DFT results

When P42/nmc-phase Hf₀.₅Zr₀.₅O₂ whose cation sites are 12.5% Ta and whose anion sites are 6.25% N (stress-free, Hf₁₄Zr₁₄Ta₄O₆₀N₄ SQS supercell, one configuration) is calculated with r2SCAN+rVV10 (remark: the tetragonal cell is distorted, and is tetragonal only on average; the atoms moved further after the cell was relaxed, which leaves some stress), the mean atomic charge of Ta from Bader analysis is 2.90 e, the mean atomic charge of Hf from Bader analysis is 2.72 e, the mean atomic charge of Zr from Bader analysis is 2.69 e, the mean atomic charge of O from Bader analysis is -1.35 e and the mean atomic charge of N from Bader analysis is -1.63 e.